Simulation summary

At the Stillinger-Weber (force field) level, CdHg₂SeTe₂ in I4̄m2 (remark: without LO-TO splitting) shows a highest phonon wavenumber at q = 0 (without LO–TO splitting) of 203 cm^-1.